Calculated properties

DFT-LDA gives a (110) slab of cubic TiTaFeCo (F-43m) (8.4 Å slab) (remark: doubtful) a work function φ of 4.54 eV.
HSE06 hybrid DFT predicts that the (11-20) surface of Ba2Rh (P-3m1) (11.1 Å film) has a work function φ of 2.19 eV.
v2-sregTM gives a (110) slab of orthorhombic ordered Si1.5Ge0.5C (Pmn2_1) (8.9 Å slab) a work function φ of 4.40 eV.
r2SCAN+SOC gives the (11-20) surface of GeSi3C (R-3m) (5.4 Å film) a work function φ of 4.75 eV.
In the lab, Co (fcc, Fm-3m) shows a work function of 5 eV. r2SCAN meta-GGA gives a (111) slab of cubic cobalt (Fm-3m) (6.0 Å slab) a work function φ of 5.08 eV.
HSE06 hybrid DFT gives a (110) slab of tetragonal MgAgSn (I4/mmm) (4.5 Å slab) (remark: doubtful) a work function φ of 3.98 eV.
HSEsol predicts that a (100) slab of orthorhombic dicalcium cuprate (Immm) (4.8 Å slab) has a work function φ of 3.53 eV.
HISS gives a (110) slab of tetragonal Nb3Au (P4/mmm) (7.1 Å slab) a work function φ of 4.43 eV.
r2SCAN meta-GGA predicts that the (100) surface of LaPt2Ge (Pnma) (11.4 Å film) has a work function φ of 4.63 eV.
HSE06 hybrid DFT gives a film with its surfaces parallel to the (10-10) planes of Y3PtZn3Si2 (film thickness ~12 Å, plane indexed on the ordered lattice) a work function φ of 2.99 eV.
r2SCAN meta-GGA predicts that a (10-10) slab of hexagonal MnCuGa (P6_3/mmc) (10.6 Å slab) has a work function φ of 4.74 eV.
HISS gives a (110) slab of tetragonal Fe2CoPtNi2 (P4mm) (3.6 Å slab) a work function φ of 4.28 eV.